Simulation summary

Ba$_3$MoO$_6$ [No. 12] (+2% isotropic strain within the (010) plane) was studied in PBE0+SOC, where its calculated smallest valence-to-conduction band gap at the same k-point equals 4.378 eV. Within DFT-HSE06, SnPt2Se6 [C2/m] is found to have a calculated smallest valence-to-conduction band gap at the same k-point of 1.304 eV. Br$_6$K$_3$Lu [No. 12] was studied in DFT-HSE06, where its calculated smallest valence-to-conduction band gap at the same k-point equals 5.593 eV. Within DSH, GaInSTe [No. 6] (+2% isotropic strain within the (001) plane) is found to have a calculated smallest valence-to-conduction band gap at the same k-point of 1.801 eV. Within DFT-HSE06, PbSeTeZn [No. 156] (constrained to the CdZnSeTe lattice) is found to have a calculated smallest valence-to-conduction band gap at the same k-point of 1.306 eV. AsB$_4$P$_2$Sb [No. 115] (uniaxially strained by -4.5% along [001], zero transverse strain) was studied in optB88-vdW, where its calculated smallest valence-to-conduction band gap at the same k-point equals 0.647 eV. Ag$_3$O$_4$Sb [No. 218] (-2% [110] uniaxial strain) was studied in DFT-HSE06 (remark: doubtful), where its calculated smallest valence-to-conduction band gap at the same k-point equals 0.851 eV. In$_2$LiNaTe$_4$ [No. 82] (+4.5% [001]/[100] shear strain) was studied in HISS, where its calculated smallest valence-to-conduction band gap at the same k-point equals 2.375 eV. sinoite (disilicon dinitride oxide) (-0.5% [001] uniaxial strain) was studied in DFT-PBEsol, where its calculated smallest valence-to-conduction band gap at the same k-point equals 4.968 eV. Within DFT-PBEsol, NaO (sodium peroxide) [No. 12] is found to have a calculated smallest valence-to-conduction band gap at the same k-point of 2.177 eV. Sc3InN4 [Pm-3m] was studied in optB86b-vdW, where its calculated smallest valence-to-conduction band gap at the same k-point equals 0.714 eV. Within DFT-HSE06, CdPSeTl [No. 160] (constrained to the CdInPSe lattice) is found to have a calculated smallest valence-to-conduction band gap at the same k-point of 0.411 eV.